First-principles data

[DFT-PBE] scheelite-type potassium tetraoxotechnetate(VII) [I41/a] (remark: without LO-TO splitting): highest-frequency Γ mode without LO–TO splitting = 915 cm-1
[RPBE] Pt2PdNiGe4 [Pm], at 1.5 GPa: density of states within about 0.2 eV of the Fermi energy = 0.300 states/eV per atom